Computed values

Mn3InGaAl (Pm) by BEEF-vdW (remark: doubtful: it includes the strain energy of another functional's geometry) => E_mix (ref. Mn₃Ga₂Al and Mn₃In₂Al, both Cmmm) 27.86 meV per atom